amorphous In-Zn mixed oxide with a molar In-to-Zn ratio of 2:1, O atom (bonded to 4 In; 2.71 Å from the defect) at an O vacancy (charge +2; the missing O was bonded to 3 In; nearest metals In at 2.4 Å, In at 2.5 Å, Zn at 2.8 Å, In at 3.2 Å and In at 3.4 Å) by r²SCAN (remark: not checked against measurements; a learned potential made the glass; without the cell's charged background, about 0.2 eV higher per unit of positive charge; with the core hole its sign may differ) → initial-state oxygen 1s core-electron binding energy minus its mean value in the film without defects 0.62 eV, initial-state O 1s core-level binding energy shift relative to the same atom in the defect-free structure 0.29 eV
amorphous 5:1:6 indium-gallium-zinc oxide, O atom (bonded to 2 In and 2 Zn; 3.45 Å from the defect) at an O vacancy with one H 2.0 Å away (charge -1; as H on metal; the missing O was bonded to 1 In, 1 Ga and 1 Zn; the metals nearest to the vacant site are Zn at 1.6 Å, Ga at 1.7 Å, In at 2.3 Å, Zn at 3.4 Å and In at 3.4 Å) by r²SCAN (remark: not checked against measurements; a learned potential made the glass; it may ionize in a larger cell; metals trap two of the electrons, and in HSE06 such forms are almost never as stable as charge +1; without the cell's charged background, about 0.2 eV higher per unit of positive charge; with the core hole its sign may differ) → initial-state oxygen 1s core-electron binding energy minus its mean value in the film without defects -0.06 eV, initial-state O 1s core-level binding energy shift relative to the same atom in the defect-free structure -0.12 eV
amorphous 2:1:3 indium-gallium-zinc oxide, O atom (bonded to 3 In and 1 Zn; 2.75 Å from the defect) at interstitial H (charge -1; as H on metal; nearest metals In at 1.9 Å, In at 2.0 Å, In at 3.0 Å, Zn at 3.5 Å and Zn at 3.6 Å) by r²SCAN (remark: not checked against measurements; a learned potential made the glass; usually not the lowest form at this charge; includes a lasting rearrangement of the glass; without the cell's charged background, about 0.2 eV higher per unit of positive charge; with the core hole its sign may differ) → initial-state oxygen 1s core-electron binding energy minus its mean value in the film without defects 0.04 eV, initial-state O 1s core-level binding energy shift relative to the same atom in the defect-free structure 0.09 eV
amorphous 3:2:1 indium-gallium-zinc oxide, O atom (neighbours Ga at 1.80 Å (which has 4 O), In at 2.10 Å (5 O), In at 2.16 Å (6 O)), sample 6, generated by quenching, no defect introduced by r²SCAN (remark: not checked against measurements; a learned potential made the glass) → initial-state oxygen 1s core-electron binding energy minus its mean value in the film without defects 0.04 eV
amorphous InGaZnO4 of low density (5.53 g/cm³), O atom (bonded to 1 In and 2 Ga; to 1 In, 2 Ga and 1 Zn without the defect; 2.52 Å from the defect) at interstitial H (charge +1; as a hydroxyl; nearest metals In at 2.7 Å, In at 2.8 Å, In at 3.0 Å, Ga at 3.2 Å and Ga at 3.3 Å) by r²SCAN (remark: not checked against measurements; a learned potential made the glass; includes a lasting rearrangement of the glass; without the cell's charged background, about 0.2 eV higher per unit of positive charge; with the core hole its sign may differ) → initial-state oxygen 1s core-electron binding energy minus its mean value in the film without defects 0.37 eV, initial-state O 1s core-level binding energy shift relative to the same atom in the defect-free structure 0.79 eV
amorphous Ga-Zn mixed oxide with a molar Ga-to-Zn ratio of 5:1, O atom (bonded to 2 Ga and 1 Zn; 2.88 Å from the defect) at an O vacancy holding two H (charge 0; as two H on metals; the missing O was bonded to 3 Ga; nearest metals Ga at 1.8 Å, Ga at 2.1 Å, Ga at 2.2 Å, Ga at 3.1 Å and Zn at 3.4 Å) by r²SCAN (remark: not checked against measurements; a learned potential made the glass; with the core hole its sign may differ) → initial-state oxygen 1s core-electron binding energy minus its mean value in the film without defects -0.42 eV, initial-state O 1s core-level binding energy shift relative to the same atom in the defect-free structure 0.09 eV
amorphous In-Ga mixed oxide with a molar In-to-Ga ratio of 1:1, O atom (bonded to 2 In and 1 Ga; 3.78 Å from the defect) at interstitial H (charge -1; as a hydroxyl; nearest metals Ga at 2.3 Å, Ga at 2.6 Å, In at 2.6 Å, Ga at 2.6 Å and In at 2.7 Å) by r²SCAN (remark: not checked against measurements; a learned potential made the glass; metals trap two of the electrons, and in HSE06 such forms are almost never as stable as charge +1; includes a lasting rearrangement of the glass; without the cell's charged background, about 0.2 eV higher per unit of positive charge; with the core hole its sign may differ) → initial-state oxygen 1s core-electron binding energy minus its mean value in the film without defects 0.00 eV, initial-state O 1s core-level binding energy shift relative to the same atom in the defect-free structure -0.06 eV
amorphous In-Ga mixed oxide with a molar In-to-Ga ratio of 3:1, O atom (bonded to 4 In; to 5 In without the defect; 2.83 Å from the defect) at an O vacancy (charge 0; the missing O was bonded to 3 In and 1 Ga; nearest metals Ga at 1.6 Å, In at 2.0 Å, In at 2.3 Å, In at 2.7 Å and Ga at 3.4 Å) by r²SCAN (remark: not checked against measurements; a learned potential made the glass; it may ionize in a larger cell; with the core hole its sign may differ) → initial-state oxygen 1s core-electron binding energy minus its mean value in the film without defects 0.10 eV, initial-state O 1s core-level binding energy shift relative to the same atom in the defect-free structure 0.13 eV
amorphous 1:4:1 indium-gallium-zinc oxide, O atom (bonded to 2 Ga and 1 Zn; 2.94 Å from the defect) at interstitial H (charge +1; as a hydroxyl; nearest metals Ga at 2.3 Å, Ga at 2.6 Å, In at 2.7 Å, Zn at 3.0 Å and Ga at 3.2 Å) by r²SCAN (remark: not checked against measurements; a learned potential made the glass; without the cell's charged background, about 0.2 eV higher per unit of positive charge; with the core hole its sign may differ) → initial-state oxygen 1s core-electron binding energy minus its mean value in the film without defects 0.55 eV, initial-state O 1s core-level binding energy shift relative to the same atom in the defect-free structure 0.36 eV
amorphous In-Ga oxide (In:Ga = 2:1), O atom (bonded to 2 In and 1 Ga; to 3 In and 1 Ga without the defect; 2.83 Å from the defect) at an O vacancy holding one H (charge +1; as H on metal; the missing O was bonded to 1 In and 2 Ga; nearest metals In at 1.6 Å, Ga at 1.9 Å, Ga at 3.2 Å, In at 3.2 Å and Ga at 3.3 Å) by r²SCAN (remark: not checked against measurements; a learned potential made the glass; includes a lasting rearrangement of the glass; without the cell's charged background, about 0.2 eV higher per unit of positive charge; with the core hole its sign may differ) → initial-state oxygen 1s core-electron binding energy minus its mean value in the film without defects -0.14 eV, initial-state O 1s core-level binding energy shift relative to the same atom in the defect-free structure -0.04 eV
amorphous In-Ga mixed oxide with a molar In-to-Ga ratio of 1:2, O atom (bonded to 1 In and 2 Ga; 3.46 Å from the defect) at an O vacancy (charge +2; the missing O was bonded to 1 In and 2 Ga; nearest metals Ga at 2.0 Å, Ga at 2.1 Å, In at 2.2 Å, Ga at 3.3 Å and Ga at 3.5 Å) by r²SCAN (remark: not checked against measurements; a learned potential made the glass; without the cell's charged background, about 0.2 eV higher per unit of positive charge; with the core hole its sign may differ) → initial-state oxygen 1s core-electron binding energy minus its mean value in the film without defects -0.19 eV, initial-state O 1s core-level binding energy shift relative to the same atom in the defect-free structure 0.03 eV
amorphous 2:1:2 indium-gallium-zinc oxide, O atom (bonded to 1 In, 1 Ga and 2 Zn; 3.73 Å from the defect) (the higher in shift of 2 such) at an O vacancy (charge +2; the missing O was bonded to 2 In and 1 Zn; nearest metals In at 1.7 Å, In at 2.4 Å, Zn at 2.8 Å, Ga at 3.1 Å and Zn at 3.5 Å) by r²SCAN (remark: not checked against measurements; a learned potential made the glass; without the cell's charged background, about 0.2 eV higher per unit of positive charge; with the core hole its sign may differ) → initial-state oxygen 1s core-electron binding energy minus its mean value in the film without defects 0.54 eV, initial-state O 1s core-level binding energy shift relative to the same atom in the defect-free structure 0.30 eV